Task: estimate the r2SCAN result for SnSi6C3 (#8).
Answer: density of states within about 0.2 eV of the Fermi level 0.195 states/eV per atom

Q: What does LDA give for ZrAl2SrO6 (#44)?
A: The calculated band gap is 3.4 eV.

Task: estimate the LDA result for Al2O2Se (#139).
Answer: formation energy -2.1 eV/atom

Task: estimate the SevenNet-0 (machine-learned potential) result for rubidium cadmium fluoride (#221) (fixed CsCdF3 cell).
Answer: lowest optical phonon at the zone centre (negative if imaginary) 46.39 cm⁻¹

Task: estimate the LDA result for CuMgP (#62) (+4.5% [100]/[001] shear strain).
Answer: energy relative to the unstrained cell 5.633 meV/atom and shear stress 2.823 GPa

Q: What does PBE+D3 give for Ga2Ag3Au3 (#187) (fixed Au3Ag3Sn2 cell)?
A: The density of states within about 0.2 eV of the Fermi level is 0.403 states/eV per atom.

Task: estimate the LDA result for palladium diphosphide (#15) (+1.5% biaxial strain parallel to (001), zero out-of-plane strain) (remark: doubtful).
Answer: calculated smallest direct gap 0.713 eV

Q: What does PBEsol give for SnHf5N6 (#12) ((010)-plane biaxial strain: -1.2%)?
A: The volume is 12 Å³/atom.

Task: estimate the PBEsol result for Zn2SrPAs (#156).
Answer: hole mass (harmonic mean over directions) 0.166 m_e

Q: What does HSEsol give for Sn3SrBa2O9 (#123)?
A: The calculated smallest direct gap is 2.575 eV.

Q: What does PBEsol give for WMo2S9 (#164)?
A: The volume is 25 Å³/atom.

Task: estimate the PBE+D3(BJ) result for Bi4Te3SSe2 (Pm) (-3% uniaxial strain along [001]).
Answer: energy relative to the unstrained cell 2.845 meV/atom and uniaxial stress, positive in tension -0.994 GPa